DFT results

Crystal  Case  Theory  Remark  N_Ir-Ir (mean coordination number)  Mean number of tantalum atoms coordinating each iridium atom  Mean number of iridium atoms coordinating each tantalum atom  N_Ta-Ta (mean coordination number)
amorphous Ir45Ta55  without spin, neighbours within 0.45 Å of the summed covalent radii  r²SCAN  a learned potential made the glass  3.72  7.60  6.22  7.49